At the PBE level, zinc-blende InAs [F-43m] (biaxially strained by +2% in the (001) plane) shows a ρ_calc of 5.263 g/cm³, an average nearest-neighbor distance of 2.690 Å, a shortest In–neighbor distance in the first coordination shell of 2.690 Å, a maximum distance from In to its first-shell neighbors of 2.690 Å and a perpendicular strain ε_⊥ along the (001) normal of -2.179 %. Measurements on unstrained InAs (F-43m) find a density of 5.672 g/cm³ (single crystal, 293 K).